First-principles data

SOGGA11 run on intermetallic MoZn3 in Pm-3m, neutral Mo-on-Zn antisite defect, 32-atom cell finished: average DOS within approximately ±0.4 eV of the Fermi level = 0.373 states/eV per atom
vdW-DF2 run on YPo in Fm-3m, Bi substituting for Po, 25% Bi finished: average DOS within approximately ±0.4 eV of the Fermi level = 0.604 states/eV per atom